Q: What does DD-r2SCAN give for a La vacancy (V_La) in rhombohedral perovskite AlLaO3 (ground-state structure at each charge state q) (remark: rough, as the host's stress is far from linear; the supercell may bias an open shell's anisotropy; not checked against measurements)?
A: The P_min (q = -2, EF at VBM), lowest principal value of the elastic dipole tensor Pij (P > 0 for expansion) is -6.3 eV, the intermediate principal double-force moment of the defect (elastic dipole, positive = expansive), charge -2, Fermi level at the top of the valence band is 2.8 eV and the largest principal value of the elastic dipole tensor in charge state -2 with the Fermi level at the VBM (positive for lattice expansion) is 4.9 eV.

Q: What does LAK on r2SCAN geometries give for C2/m β-Ga2O3 with 8.33% In-for-Ga substitution (3.2×10²¹ dopants per cm³) (neutral dopant in a periodic supercell, site coordinated by 6 O, undoped r2SCAN lattice parameters, without SOC) (remark: not checked against measurements)?
A: The rms electron–defect scattering matrix element of the dopant multiplied by supercell volume Ω, for q = 0.87 Å⁻¹ at 1.74 eV from the conduction band edge is 17 eV Å³.

Task: estimate the r2SCAN+rVV10 result for a free-standing (011) film of 8 cation layers cut from polar orthorhombic (Pca21) HfO2 (polar axis c, with 3 HF taken up on each face per 37 Å² cell) (remark: not checked against measurements).
Answer: mean bond length of F bound to 1 cation (at the polarization's positive face) 2.00 Å, mean Bader charge of F bound to 1 cation (at the polarization's positive face) -0.75 e, ⟨dM–F⟩ for μ_2-F at the positive polar surface 2.14 Å, average Bader charge of F_2c on the P+ surface -0.78 e, ⟨dM–O⟩ for μ_3-O at the positive polar surface 2.07 Å and average Bader charge of O_3c on the P+ surface -1.29 e

Q: What does r2SCAN + T-matrix and Boltzmann transport give for N on Ge's site in zinc-blende GeSi (F-43m) (ordered model, charge -1, N relaxed off the site, no free-carrier scattering) (remark: this method missed its lab check on dopants that give free carriers; the real, disordered material conducts heat much less well; its structure depends on the supercell's size)?
A: The lattice thermal conductivity at 300 K for a defect concentration of 1 × 10¹⁷ cm⁻³ is 126 W m-1 K-1, the kL (300 K, defect conc. 1e18 cm⁻³) is 113 W m-1 K-1, the phononic thermal conductivity at 300 K with 1 × 10¹⁹ defects per cubic centimetre is 75.7 W m-1 K-1 and the lattice thermal conductivity at 300 K for a defect concentration of 1 × 10²⁰ cm⁻³ is 30.0 W m-1 K-1.

Q: What does hybrid DFT (HSE06) give for an O vacancy with 2 N in place of 2 O beside it near the interface of amorphous Al2O3 on amorphous InGaZnO4 (5.1 Å into the amorphous Al2O3 from interface 1) (remark: one site in one model; this method missed its lab check)?
A: The isotropic N-14 hyperfine coupling constant of the atom with the largest spin density, charge state +4 is 20.3 MHz.

Q: What does r2SCAN + T-matrix and Boltzmann transport give for a Mg-for-Si substitution (Mg_Si) in beta-N4Si3 (1×10^20 uncharged defects per cm³, each with 2 unpaired electrons, mean over directions) (remark: this method missed its lab check; leaves out scattering by the defect's spin or reorientation; this method makes the pure crystal's conductivity far too high; a defect's relative effect may be much too large; the force constants are rough; sensitive to a small gap between the defect's levels)?
A: The reduction in lattice thermal conductivity at 300 K is 63 %.

Q: What does DFT (r2SCAN) give for an In atom (bonded to 6 O; 2.72 Å from the defect) at interstitial H (charge -1; as a hydroxyl; nearest metals In at 2.4 Å, In at 2.7 Å, In at 2.7 Å, In at 2.8 Å and In at 3.0 Å) in amorphous In-Ga oxide (In:Ga = 1:2) (remark: such values missed their lab check, which had only other elements; a learned potential made the glass; it may ionize in a larger cell; metals trap two of the electrons, and in HSE06 such forms are almost never as stable as charge +1; includes a lasting rearrangement of the glass)?
A: The nuclear quadrupole interaction constant C_Q(¹¹⁵In) is -221 MHz and the electric field gradient asymmetry parameter is 0.86.

Task: estimate the rev-vdW-DF2 result for the H-transfer step from adsorbed MoO2(C2H5)F to the Mo(110) surface, MoO2(C2H5)F* → MoO2(C2H4)F* + H* (remark: this method missed its lab check).
Answer: activation energy (Ea) relative to the adsorbed reactant state 0.45 eV

Task: estimate the DFT (r2SCAN) result for substitutional N at the O site in amorphous Ga2O3 (charge +1, as N bonded to an O, with O bonded to Ga at 1.92 Å, and N bonded to Ga at 1.89 Å, Ga at 1.92 Å, Ga at 2.08 Å) (remark: a learned potential made the glass).
Answer: O-N bond length 1.538 Å, highest harmonic wavenumber of the defect with the host atoms frozen 781 cm^-1, Bader partial charge on that oxygen -0.82 e and Bader partial charge on that nitrogen -0.98 e

Q: What does rev-vdW-DF2 give for SiH3CH3* → SiH2CH3* + H* on the Si-terminated tetragonal MoSi2(112) surface?
A: The Si-H bond length in the transition state (breaking bond) is 1.69 Å, the ν‡ (magnitude of the imaginary frequency, fixed slab) is 217 cm^-1, the net atomic Bader charges summed over the adsorbate in the transition state is -0.23 e and the ZPE(TS) − ZPE(reactant state) is -0.08 eV.

Task: estimate the r2SCAN+rVV10 result for the reaction H(g) + CH3* → CH4(g) (abstraction by a radical) at a surface Si atom on otherwise H-terminated 4H-SiC(0001) (Si-H at a neighbouring site, 0.98 nm² periodic surface cell) (remark: this method missed its lab check on barriers).
Answer: activation energy from the adsorbed state 0.85 eV, ETS relative to separated reactants 0.82 eV and reverse reaction barrier relative to the adsorbed product state 1.85 eV

Q: What does ωB97M-V//r2SCAN+rVV10 give for the ligand transfer F* + TiCl4 → Cl* + TiFCl3, which hands Cl to a top Al atom (originally bonded to 4 F and 2 O) on a-AlOF (1.39 nm^2 surface supercell) (remark: not checked against measurements; one site of one small amorphous model; the product has a lower form; the starting site has a lower form)?
A: The energy of the separated products relative to the separated reactants is 1.08 eV and the product desorption energy is 1.64 eV.

Task: estimate the LAK ΔSCF on r2SCAN geometries result for a random atom in non-crystalline In–Ga–Zn oxide with [In]:[Ga]:[Zn] = 5:1:3 (pristine structure) (remark: not checked against measurements; a learned potential made the glass).
Answer: average Ga 2p binding energy shift of 8 sites with respect to the Ga average in the defect-free film -0.04 eV, Ga 2p chemical shift with respect to the average Ga 2p binding energy in the defect-free film, lowest of 8 sites -0.53 eV, Ga 2p binding energy minus its mean over Ga atoms in the defect-free film, highest of 8 sites 0.33 eV, Ga 2p binding energy shift scatter (1σ, 8 sites) 0.29 eV, average In 3d binding energy shift of 8 sites with respect to the In average in the defect-free film -0.05 eV and In 3d chemical shift with respect to the average In 3d binding energy in the defect-free film, lowest of 8 sites -0.23 eV

Q: What does ωB97X-D3(BJ) give for the gas-phase oxidative addition of SiH4 to RhCl(CO)2 to form RhH(SiH3)Cl(CO)2?
A: The Hirshfeld charge q_Rh in reactant 1 is 0.27 e, the d(Si–H) of the reacting bond in the second reactant is 1.48 Å, the Mayer bond index for the Si-H bond that reacts in the second reactant is 0.96 and the silicon partial charge in reactant 2 (Hirshfeld scheme) is 0.29 e.

Task: estimate the rev-vdW-DF2 result for the splitting of SiClCH3* into CH3* and SiCl* on the silicon-terminated (021) face of ZrSi2 (c the shortest axis, b the longest) (remark: this method missed its lab check).
Answer: activation energy (Ea) relative to the adsorbed reactant state 1.35 eV

Task: estimate the PBEsol + Landauer transport result for the Ti-terminated rock-salt TiN(111) / fcc Ir(111) junction (listed from the bottom up, matched at 13:16 surface cells, strained by up to 0.4%, each crystal's close-packed rows turned from the last one's by 14°) (remark: the same calculation in r2SCAN missed its lab check on sharp joins of pure metals; an idealized interface).
Answer: RA product 0.828 fΩ m², ⟨R⟩ for electrons incident from the bottom TiN 48.5 %, mean reflection coefficient for electrons arriving from the top Ir layer 64.3 % and area-normalized Landauer conductance 0.6808 ×10¹⁵ S/m²

Task: estimate the B2GP-PLYP-D3(BJ)//ωB97X-D3(BJ) result for the gas-phase ion-pair formation e⁻ + SiMe3(NCO) → SiMe2(NCO)⁺ + CH3⁻ + e⁻ (remark: not checked against measurements).
Answer: thermochemical onset at 0 K 10.42 eV

Task: estimate the DFT-PBEsol result for a Ti-for-Cu substitution (Ti_Cu) in khatyrkite (Al2Cu) (remark: not checked against measurements).
Answer: minimum principal component of the elastic dipole tensor (positive = expansive) 7.1 eV, middle principal value of the elastic dipole tensor Pij (positive = expands the crystal) 7.1 eV and highest principal component of the elastic dipole tensor, P_max (positive for expansion of the host) 7.3 eV

Task: estimate the r2SCAN+rVV10 result for one triplet O2 molecule in Al2SiO5 (amorphous) (site of lowest insertion energy in one supercell, nearest atom of the unperturbed glass 2.72 Å from its center, tightest contact O–Al 2.67 Å, thermal motion neglected) (remark: a learned potential made the glass; the search can miss sites where the gas takes an electron or reacts).
Answer: sum of the net Bader charges of the molecule's atoms -0.04 e, fraction of the free-molecule spin retained on the molecule 0.98, guest molecule bond length 1.224 Å, maximum atomic displacement of the glass 0.06 Å and deformation energy of the glass 0.02 eV

Q: What does DFT (r2SCAN) give for a-HfO2/a-In3GaZn2O8 interface with a nearby oxygen vacancy (6.4 Å deep in a-In3GaZn2O8, measured from interface 1) (remark: one site in one model; one charge is only metastable; the glass itself may hold the carrier; a lower structure may be missing; the same calculation in HSE06 missed its lab check)?
A: The (+2/0) charge transition level above the a-In3GaZn2O8 VBM is 1.85 eV.

Task: estimate the r2SCAN+rVV10 result for the reaction AsH3(g) → AsH2* + H* (dissociative adsorption; AsH2 goes to the Si adatom and H to the Si rest atom) at an adatom and the nearest rest atom (bare Si and bare Si) on clean silicon (111) surface with a 2×2 array of adatoms (periodic surface cell, 1.54 nm²) (remark: not checked against measurements).
Answer: adsorption energy before reaction, E(adsorbed) − E(separated) -0.30 eV and reaction energy ΔE, separated reactants → product -2.12 eV

Q: What does rev-vdW-DF2 give for atomic Si adsorbed on Si-terminated Mo3Si(110)?
A: The adsorbate net charge from Bader charge analysis is -0.14 e, the work-function difference between the surface with and without the adsorbate, one adsorbate per 1.35 nm² is 0.05 eV and the maximum harmonic vibrational wavenumber of the adsorbate is 298 cm^-1.

Q: What does hybrid DFT (HSE06) give for polar orthorhombic (Pca2_1) ZrO2, Gd on 6.25% of cation sites, Si on 3.12% of cation sites, compensating O vacancies on 1.56% of O sites (zero external stress, one Zr29Gd2SiO63 SQS supercell, one domain, index 1 for the long axis and 3 for the polar axis, pointing along P relative to fluorite) (remark: not checked against measurements)?
A: The C11 is 304 GPa, the C22 is 369 GPa, the C33 is 376 GPa, the C23 is 123 GPa, the C13 is 100 GPa and the C12 is 118 GPa.

Task: estimate the DFT (r2SCAN) result for Sb migration in bulk fcc Cu (remark: this method missed its lab check).
Answer: energy of substitutional Sb above the most favourable Sb configuration there 0.00 eV and relative energy of the substitutional Sb–vacancy pair on Cu sites, referenced to the most stable Sb state there 0.73 eV

Q: What does HISS give for F_O in a-InGaZnO4 (cooling rate 3 K/ps) (oxygen position formerly bound to zinc (1.97 Å) and indium (2.10, 2.27, 2.45 Å), electron chemical potential at the CBM, atomic references ½F2 and ½O2) (remark: a learned potential made the glass; not checked against measurements; one site in one model)?
A: The formation energy of the defect in the +1 charge state is -0.91 eV.

Task: estimate the PBEsol on r2SCAN geometries result for an interstitial Ca impurity in hydrogenated silicon nitride dielectric (amorphous SiN:H, [H] = 20 at.%) (charge state 0, averaged over the lowest-energy site in each cell) (remark: not checked against measurements; the glass is a bond-switching model; the guest binds to a flaw of the glass in some cells).
Answer: heat of solution relative to bulk Ca -2.14 eV and E_sol (ref. free Ca atom) -4.25 eV

Task: estimate the DD-PBE0 on HSE06 geometries result for the Al-vacancy pair (Al_Ga–V_Ga) in α-GaN (charge -2, spin 1/2, about C1 symmetry, nucleus: Al with 4 N at 1.80 to 1.92 Å, part of the defect, 3.88 Å from the atom with the most spin) (remark: the isotropic part lacks core polarization).
Answer: ²⁷Al isotropic hyperfine coupling constant -1.16 MHz and b(²⁷Al) = (A∥ − A_iso)/2 0.29 MHz

Task: estimate the DFT (r2SCAN) result for an O atom (neighbours Ga at 1.82 Å (which has 4 O), Ga at 1.85 Å (4 O), Ga at 1.95 Å (5 O)) in a-Ga-Zn-O (cation ratio Ga:Zn = 5:1) (defect-free quenched configuration #1) (remark: not checked against measurements; a learned potential made the glass).
Answer: initial-state O 1s core-level binding energy shift relative to the O average in the defect-free film 0.57 eV

Task: estimate the PBE0-D3(BJ)//ωB97X-D3(BJ) result for gaseous BCl2(OiPr) (name: dichloro(isopropoxy)borane) (remark: not checked against measurements).
Answer: IE_v 10.73 eV and IP_ad 10.21 eV

Q: What does hybrid DFT (HSE06) give for Br-for-Se substitution in a freestanding monolayer of InSe (remark: depends on the cell's size; such values missed their lab check)?
A: The (0/1-) charge transition level above the VBM is 1.98 eV, the (0/1-) charge transition level below the CBM is 0.29 eV and the ε(0/-1) − E_vac is -4.45 eV.

Q: What does HSE06 ΔSCF give for an O atom (bonded to 2 Si at 1.59 to 1.74 Å with an angle of 125°; 3.4 Å from the defect's centre; 1.4 Å into the amorphous SiO2 from the interface) at an O vacancy with added F (charge -1; 3.8 Å into the amorphous SiO2 from the interface) in a stack of film of SiO2 on (001) Si0.75Ge0.25 fully strained to Si (remark: atoms' shifts narrowly missed their lab check; one small model of the interface; the alloy is an ordered stand-in)?
A: The O 1s core-level shift relative to the same atom in the defect-free structure is -1.27 eV.

Task: estimate the hybrid DFT (HSE06) result for interstitial O near the interface of HfO2/SiO2 on Si(001) (1.4 Å into the amorphous SiO2 from interface 1, the upper (001) face of Si against SiO2, bonded to 2 Si at charge 0) (remark: one site in one model; the defect moves or rebonds away from this site).
Answer: total spin magnetisation in charge state 0 0.00 Bohr magnetons, nearest-neighbour distance of the O atom (O–Si), q = 0 1.609 Å and intrinsic atomic orbital charge, O atom, q = 0 -0.91 e